DFT results

r2SCAN on HSE06 geometries gives interstitial O in monoclinic HfO2 in P21/c (charge -1, spin 1/2, about C1 symmetry, nucleus: Hf with 8 O at 2.05 to 2.37 Å, 2.35 Å from the atom with the most spin) (remark: this charge is never the stable one) a Voronoi spin population of the atom of -0.005 electrons.
r2SCAN+rVV10 gives layered hexagonal Al$_{0.75}$Sc$_{0.25}$N doped with 8.33 cat% B, held flat (wz (0001) in-plane lattice, ε$_∥$ = +2%, 1 SQS, Al$_{32}$Sc$_{12}$B$_4$N$_{48}$) (remark: not checked against measurements) an energy relative to the wurtzite film of 142.4 meV per formula unit.
HSE06 on r2SCAN+rVV10 geometries predicts that polar orthorhombic (Pca21) ZrO2 (stress-free, uniform polarization reversal through the tetragonal structure) (remark: not checked against measurements) has an energy barrier to polarisation reversal, ΔE$_b$ of 41.1 meV per formula unit.
r2SCAN predicts that Au at the Σ5 (210)[001] symmetric tilt grain boundary in fcc Cu (substituting on the most compressed Cu site, one solute atom per 0.86 nm²) (remark: this method missed its lab check) has a ΔE$_{seg}$ (bulk Cu substitutional reference, negative = exothermic segregation) of 0.00 eV.